CCN adsorbed on Si-terminated NiSi2(111) by rev-vdW-DF2 => smallest bond length between C of the adsorbate and Si of the surface 1.99 angstrom, smallest bond length between C of the adsorbate and Ni of the surface 2.11 angstrom, smallest bond length between N of the adsorbate and Si of the surface 1.84 angstrom, adsorbate C–C bond length 1.35 angstrom, d(C–N) in the adsorbate 1.23 angstrom
adsorbed CH3 on Co/Si-terminated CoSi2(110) by rev-vdW-DF2 => smallest bond length between C of the adsorbate and Si of the surface 1.92 angstrom, d(C–H) in the adsorbate 1.10 angstrom
CHC adsorbed on the (010) surface of NiSi with mixed Ni/Si termination (lattice parameters b < a < c) by rev-vdW-DF2 => smallest bond length between C of the adsorbate and Si of the surface 1.91 angstrom, smallest bond length between C of the adsorbate and Ni of the surface 2.11 angstrom, adsorbate C–C bond length 1.45 angstrom, d(C–H) in the adsorbate 1.10 angstrom
CH3CHCH adsorbed on Si-terminated t-WSi2(112) by rev-vdW-DF2 => smallest bond length between C of the adsorbate and Si of the surface 1.86 angstrom, d(C–H) in the adsorbate 1.10 angstrom, max. C-C bond length (adsorbate) 1.49 angstrom
surface-bound CH3CHCH on silicon-terminated TaSi2(10-12) by rev-vdW-DF2 => smallest bond length between C of the adsorbate and Si of the surface 1.85 angstrom, smallest bond length between C of the adsorbate and Ta of the surface 2.46 angstrom, d(C–H) in the adsorbate 1.10 angstrom, max. C-C bond length (adsorbate) 1.50 angstrom
star-C4 adsorbed on Si-terminated Mo3Si(110), star-C4: three bare carbon atoms around a fourth by rev-vdW-DF2 (remark: the surface itself rearranges) => smallest bond length between C of the adsorbate and Si of the surface 1.86 angstrom, smallest bond length between C of the adsorbate and Mo of the surface 1.99 angstrom, max. C-C bond length (adsorbate) 1.52 angstrom
CH3CH2CH on Si-terminated C54-TiSi2(111) by rev-vdW-DF2 => smallest bond length between C of the adsorbate and Si of the surface 1.89 angstrom, smallest bond length between C of the adsorbate and Ti of the surface 2.41 angstrom, smallest bond length between H of the adsorbate and Ti of the surface 2.02 angstrom, largest C-H bond length inside the adsorbate 1.14 angstrom, max. C-C bond length (adsorbate) 1.54 angstrom
CH2C adsorption on Si-terminated MnP-type RhSi(011), axes ordered b < a < c by rev-vdW-DF2 => smallest bond length between C of the adsorbate and Si of the surface 1.80 angstrom, smallest bond length between C of the adsorbate and Rh of the surface 2.08 angstrom, adsorbate C–C bond length 1.49 angstrom, d(C–H) in the adsorbate 1.10 angstrom
CH2OH adsorbed on Si-terminated t-MoSi2(112) by rev-vdW-DF2 => smallest bond length between C of the adsorbate and Si of the surface 1.93 angstrom, largest C-H bond length inside the adsorbate 1.11 angstrom, d(C–O) in the adsorbate 1.42 angstrom, d(O–H) in the adsorbate 0.98 angstrom
CHCHCCCHCH adsorbed on Si-terminated IrSi(011) (axes b < a < c) by rev-vdW-DF2 => smallest bond length between C of the adsorbate and Si of the surface 1.86 angstrom, smallest bond length between C of the adsorbate and Ir of the surface 2.06 angstrom, max. C-C bond length (adsorbate) 1.49 angstrom
SiC adsorbed on Si-terminated PtSi(011) (axes b < a < c) by rev-vdW-DF2 => smallest bond length between C of the adsorbate and Si of the surface 1.85 angstrom, smallest bond length between C of the adsorbate and Pt of the surface 2.15 angstrom, smallest bond length between Si of the adsorbate and Pt of the surface 2.53 angstrom, shortest Si-Si bond length at the adsorbate/surface interface 2.57 angstrom, d(C–Si) in the adsorbate 1.88 angstrom
surface-bound CH3C(C)CH on silicon-terminated Mo5Si3(110) by rev-vdW-DF2 => smallest bond length between C of the adsorbate and Si of the surface 1.87 angstrom, smallest bond length between C of the adsorbate and Mo of the surface 2.11 angstrom, max. C-C bond length (adsorbate) 1.51 angstrom, d(C–H) in the adsorbate 1.10 angstrom